First-principles data

RbClO4He (space group No. 216) / r²SCAN / magnetic moment 0.00 Bohr magnetons per atom
W2CuLuO8 (space group No. 2) / r²SCAN / magnetic moment 0.00 Bohr magnetons per atom
Ba6LiSbN2 (space group No. 187) / r2SCAN+rVV10 (remark: the magnetic order is undecided) / magnetic moment 0.11 Bohr magnetons per atom
SnCo2Fe2Ti3 (space group No. 166) / GGA-PBEsol / magnetic moment 0.25 Bohr magnetons per atom
Fe2K3Br2Cl7 (space group No. 5) / r2SCAN+U+rVV10 / magnetic moment 0.00 Bohr magnetons per atom
elpasolite CoKCs2F6 / r2SCAN+U (remark: the magnetic order is undecided) / magnetic moment 0.40 Bohr magnetons per atom
FeTcZr2 (space group No. 225) / r²SCAN (remark: the magnetic order is undecided) / magnetic moment 0.00 Bohr magnetons per atom
Ca4LaO(BO3)3 (space group Cm) / r²SCAN / magnetic moment 0.00 Bohr magnetons per atom
MoTl2Se4 (space group No. 62) / r2SCAN+rVV10 / magnetic moment 0.00 Bohr magnetons per atom
AgRbBrCl2 (space group No. 87) / HSEsol / magnetic moment 0.07 Bohr magnetons per atom
PCl6I (space group No. 113) / r2SCAN+rVV10 / magnetic moment 0.00 Bohr magnetons per atom
ZrScTlS4 (space group No. 12) / r2SCAN+rVV10 / magnetic moment 0.00 Bohr magnetons per atom
Pt3AgO6 (space group No. 166) / r²SCAN / magnetic moment 0.00 Bohr magnetons per atom
Cr5BS8 (space group No. 216) / r²SCAN / magnetic moment 0.00 Bohr magnetons per atom
FeCsF4 (space group No. 123) / HSE / magnetic moment 0.00 Bohr magnetons per atom
MgIn3 (space group P4/mmm) / GGA-PBE / magnetic moment 0.00 Bohr magnetons per atom